| crystal | symmetry | functional | result |
|---|---|---|---|
| CsZnPO4 | Pna21 | r2SCAN | principal component of the electric field gradient at the cesium site 8.33 ×10²¹ V/m²; Cs-site field-gradient asymmetry parameter 0.88; magnitude of the Cs quadrupole coupling constant 0.691 MHz; maximum cesium nuclear quadrupole resonance (NQR) frequency 0.136 MHz; principal component of the electric field gradient at the zinc site 1.82 ×10²¹ V/m²; Zn-site field-gradient asymmetry parameter 0.52 |
| monoclinic Cs3Rb2InBr6 | C2/m, No. 12 | r²SCAN+rVV10 | Pugh ratio (K/G) 2.57; speed of sound (longitudinal) 2.50 km/s; transverse speed of sound 1.27 km/s; average acoustic velocity 1.42 km/s; Debye temperature θ_D 121 K; κ_ph,min 0.23 W/(m·K) |
| rhombohedral Mg4Ag2Al | R-3m, No. 166 | r2SCAN | lightness (L*) 91; a* (CIELAB colour) -1; CIE 1976 b* coordinate 1; C*_ab 2 |
| cubic CaAg4In | F-43m, No. 216 | r2SCAN | λ_dip (reflectance) 400 nm; R at the reflectance dip 50 % |
| monoclinic BaBiAlSe4 | P21/m, No. 11 | r²SCAN+rVV10 | principal component of the electric field gradient at the barium site -5.61 ×10²¹ V/m²; Ba-site field-gradient asymmetry parameter 0.11; magnitude of the Ba quadrupole coupling constant 32.0 MHz; maximum barium nuclear quadrupole resonance (NQR) frequency 16.1 MHz; principal component of the electric field gradient at the bismuth site 24.7 ×10²¹ V/m²; Bi-site field-gradient asymmetry parameter 0.76 |
| antiperovskite Co3SnC | Pm-3m | r2SCAN | rigidity modulus 105 GPa; tensile modulus 272 GPa; Poisson ratio 0.30; theoretical density 9.13 g/cm3; hydrostatic bulk modulus 222 GPa; universal elastic anisotropy index 0.22 |
| orthorhombic CaAu2Bi | Amm2, No. 38 | r2SCAN | interband imaginary permittivity ε″ at 3 eV 8.8; interband imaginary permittivity ε″ at 5 eV 4.9 |
| Sr2MnUS5 | Cmc21 | r2SCAN | atomic volume 24.5 Å^3/atom |